Simulation summary

crystal & system & method & remark & result \\
\hline
substitutional Ca on the Ga site near the interface of Si3N4 on the polar faces of GaN & 3.0 Å deep in GaN, interface 1, Ga-face (0001) GaN/Si3N4 & HISS & one site in one model; shallow levels aren't counted & lowest-energy charge state with the Fermi level at the GaN valence band edge 0.00 e; most stable defect charge when the Fermi energy is at the bottom of the GaN conduction band -1 e \\
short-circuited Ir/o-Hf0.5Zr0.5O2/Ir heterostructure (polar Pca2_1 phase, all layers (111)-oriented) & 6 cation planes thick, ordered alloy, fcc Ir strained to fit the film, abrupt single-domain model, polarization counted from cubic fluorite, with 1/2 H added for each outermost cation at its top interface, polarized away from the top interface & r2SCAN+rVV10 & not checked against measurements; includes any change in the interface's reconstruction & interface hydrogenation energy with respect to the stoichiometric interface and H2 at 0 K, with no corrections applied -0.42 eV per H added \\
substitutional Ga on an As site near the Al2O3/GaAs(001) interface with As-terminated GaAs & 6.5 Å into the GaAs from interface 2, the lower As-terminated (001) face of GaAs against Al2O3, at a site bonded to 4 Ga & HISS & one site in one model; not converged with the cell's size; the same calculation in HSE06 missed its lab check & trap energy E_T − E_V for the +1/0 transition, with respect to the GaAs valence band 0.08 eV; trap energy E_T − E_V for the 0/-1 transition, with respect to the GaAs valence band 0.59 eV \\
H3PO4 attack on a WO2(OH)-OWO2OH cluster representing WO3 with W–O bond rupture in aqueous medium & 2 additional explicit water molecules, 1 M etchant, alternative to the lowest pathway found, incoming group binds to the metal first & PBE0-D3(BJ)/SMD//B3LYP-D4 & this method missed its lab check; rough, as a constrained structure stands in for a saddle; the metal has fewer neighbors than in many solids, so may react far more easily than its film; the metal may hold too few waters; ωB97M-V's barriers on metals are below measured ones; forms with a further bridge, which can be much lower, were left out & Gibbs free energy barrier at 25 °C (largest rise from the reactants or any preceding minimum) 30.3 kJ mol⁻¹ \\
Si2H6* scission to SiH3SiH2* + H* on Si-terminated PtSi (011) (axis convention b < a < c) precovered by 15.8 Si nm⁻² & lateral cell area: 1.58 nm² & rev-vdW-DF2 & this method missed its lab check on clean surfaces' barriers; the search may have missed a lower arrangement of the layer; the clean surface was searched harder than the layer & transition-state destabilisation relative to the clean surface, both energies referenced to the gas (positive = less stable) 0.34 eV \\
reactant complex of the gas-phase abstraction Rh(EtCp)(cod) + H → Rh(cyclo[CH2CH2CHCHCH2CHCHCH])(EtCp) + H2 & doublet; cod: 1,5-cyclooctadiene & PW6B95-D3(BJ)//ωB97X-D3(BJ) & not checked against measurements & H(298 K) − ΣH(free reactants, 298 K) -0.8 kJ mol⁻¹ \\
interstitial C near the interface of nitrided SiO2 on the polar faces of 4H-SiC & 0.6 Å into the amorphous SiO2 from interface 2, the C face, (000-1), of 4H-SiC against nitrided SiO2, bonded to 2 C at charge +2, bonded to 1 C + 3 Si at charge -2, Fermi level at the VBM of 4H-SiC, against graphite & r2SCAN meta-GGA & one site in one model; includes a wider rearrangement of the stack; the defect moves or rebonds away from this site; not converged with the cell's size; not checked against measurements & E_form(q = +1) -0.06 eV \\
bare Ag(111) surface & ordered monolayer of the thiol C11H24OS (R-SH → RS* + ½ H2, R = 11-hydroxyundecyl), grafting density 5.56 molecules/nm², 2 per simulation cell & rev-vdW-DF2 & this kind of calculation missed its lab check; without the metal adatoms that real thiolates bind; such tilts were far too large & average tilt of the tails away from the perpendicular to the surface 11.5 ° \\